First-principles data

With r2SCAN+U, we obtain for CuMgMn₃O₈ [C2/m] a mean field temperature of 130 K and a Curie Weiss temperature of 104 K.
With DFT-r2SCAN, we obtain for cubic Laves phase YbFe₂ a log moment slope with log volume of 0.75 and a hydrostatic bulk modulus of 71.3 GPa.
With DFT-r2SCAN, we obtain for TiMnPtAl [F4̄3m] a gap slope with pressure of 10.1 meV/GPa, a calculated gap slope with log volume of -2.09 eV, a calculated least direct gap slope with log volume of -0.91 eV and a hydrostatic bulk modulus of 208 GPa.
Calculations on ZnIrNbO6 [P42nm] with DFT-r2SCAN yield a sizes of spin moments (with spin-orbit coupling, Ir) of 0.64 μB.
With r2SCAN+U, we obtain for BaV₄O₈ [C2/m] an electron mass (along a) of 2.0 m_e and an electron mass (along b) of 5.1 m_e.
Calculations on orthorhombic Ti₃Sn with DFT-r2SCAN yield a mean Bader charge (Ti) of 0.58 e and a mean Bader charge (Sn) of -1.74 e.
With DFT-r2SCAN, we obtain for KY(CO3)2 [C2/c] a bulk modulus of 62 GPa.
With DFT-r2SCAN, we obtain for TiTa6C3S6 [C2/m] a nearest neighbours (Ta–C) of 2.21 Å and a nearest neighbours (Ti–S) of 2.47 Å.